DFT results

At the HSE06 level, Cs2MnCr3F12 (R-3m, no. 166) shows a computed energy gap for one spin direction of 5.74 eV.
At the HSE06 level, NaPb2MnCl8 (P2/m, no. 10) shows a computed energy gap for one spin direction of 4.32 eV.
At the HSE06 level, Cu3Ti4O12 (Im-3, no. 204) shows a computed energy gap for one spin direction of 2.61 eV.
At the HSE06 level, CuNiCrO4 (Imma, no. 74) shows a computed energy gap for one spin direction of 4.22 eV.